DFT results

When AgAu5In2 [I4/mmm] is calculated with r2SCAN, the density of electronic states g(E) within roughly 0.2 eV on either side of the Fermi level is 0.285 states/eV per atom.
When hexagonal TaHfInC [P-6m2, no. 187] is calculated with r²SCAN+SOC, the density of electronic states g(E) within roughly 0.2 eV on either side of the Fermi level is 0.306 states/eV per atom.
We ran PBEsol+D3(BJ) on Sr4ZnIn [P4/mmm] (+2.4% uniaxial strain along [001]) and found that its density of electronic states g(E) within roughly 0.2 eV on either side of the Fermi level is 0.843 states/eV per atom.
We ran mBEEF on MoVFeAl [P4mm] (on the lattice of MoMnFeAl) and found that its density of electronic states g(E) within roughly 0.2 eV on either side of the Fermi level is 0.568 states/eV per atom, its mean Fermi speed is 3.054 10⁵ m/s, its spin polarization near the Fermi level is 17.68 % and its maximum spin magnetic moment on a single atom is 1.519 μB.
We ran optPBE-vdW on orthorhombic HfWZr2C4 [Pmmm, no. 47] and found that its density of electronic states g(E) within roughly 0.2 eV on either side of the Fermi level is 0.335 states/eV per atom.
When orthorhombic Zr3MoW2Si3 [Amm2, no. 38] is calculated with optPBE-vdW, the density of electronic states g(E) within roughly 0.2 eV on either side of the Fermi level is 1.047 states/eV per atom.
When tetragonal VZn2Ga [P4/mmm, no. 123] is calculated with HSE06, the density of electronic states g(E) within roughly 0.2 eV on either side of the Fermi level is 0.242 states/eV per atom, the mean Fermi speed is 5.798 10⁵ m/s, the Voigt–Reuss–Hill shear modulus is 83.81 GPa, the Hill-averaged Young's modulus is 206.4 GPa, the stiffness matrix element C11 is 235.3 GPa and the stiffness matrix element C12 is 81.51 GPa.
When MoCu2Au2 [P-3m1] (on the lattice of MoPd2Au2) is calculated with r2SCAN, the density of electronic states g(E) within roughly 0.2 eV on either side of the Fermi level is 0.517 states/eV per atom.